According to r2SCAN+rVV10, Rb2Sc2PaS6 in C2/m has an average electron effective mass of 1.50 m_e.
At the DFT-r2SCAN level, Zn2As2O7 (zinc pyroarsenate) in C2/c shows an average electron effective mass of 0.34 m_e.
At the DFT-r2SCAN level, NaAgGeF6 in P-31c shows an average electron effective mass of 0.57 m_e.
At the r2SCAN+rVV10 level, C16H12CoN2O6 in P21/c shows an average electron effective mass of 8.40 m_e.
According to DFT-r2SCAN, BaPtF6 (barium hexafluoroplatinate) in R-3m has an average electron effective mass of 2.60 m_e.
According to r2SCAN+rVV10, Fr2FeSe2 in Ibam has an average electron effective mass of 5.30 m_e.
At the r2SCAN+rVV10 level, C8H32N4O16P4 in P-1 shows an average electron effective mass of 0.81 m_e.
According to r2SCAN+U, SrCeO2I in Cmcm has an average electron effective mass of 1.30 m_e.
At the r2SCAN+rVV10 level, Sr6As3N in P21/c shows an average electron effective mass of 0.21 m_e.
At the r2SCAN+U level, Sr2FePaO6 in Fm-3m shows an average electron effective mass of 5.50 m_e.
At the DFT-r2SCAN level, Si (silicon) in Cm shows an average electron effective mass of 0.55 m_e. In the lab, Si (phase not stated) shows an electron mass of 0.19 m_e (lowest value of the anisotropic mass).
At the r2SCAN+U level, MnSe2O5 in Pbcn shows an average electron effective mass of 1.40 m_e.
At the r2SCAN+U level, Bi12CoO20 in I23 shows an average electron effective mass of 3.70 m_e.
At the DFT-r2SCAN level, B2 strontium oxide shows an average electron effective mass of 0.60 m_e. When SrO (Fm-3m) is measured, the electron mass is 0.77 m_e (polaron, Hall mobility).
At the DFT-r2SCAN level, HfZr2Pt4Sb4 in I-42m shows an average electron effective mass of 0.33 m_e.
At the DFT-r2SCAN level, Pr3BiO6 in R-3 shows an average electron effective mass of 7.40 m_e.